DFT results

[Boltzmann equation in PET-MAD, on a structure that the potential relaxed and DFT didn't] MgSiP₂ (space group I4̄2d), temperature: 300: average phonon thermal conductivity at 300 K from Boltzmann transport with an ML potential = 29.56 W/m-K, lattice contribution to the thermal conductivity at 300 K, maximum over all directions (Boltzmann transport, machine-learnt potential) = 30.05 W/m-K, smallest eigenvalue of κ_lat (ML potential, phonon BTE, T = 300 K) = 28.57 W/m-K, κL anisotropy (max/min) at 300 K from the phonon BTE with an ML potential = 1.05, average lattice thermal conductivity without isotope scattering at 300 K from the Boltzmann transport equation with a machine-learned interatomic potential = 30.28 W/m-K, mode-averaged relative phonon linewidth ⟨Γ/ω⟩ (MLFF + BTE, 300 K) = 0.54 %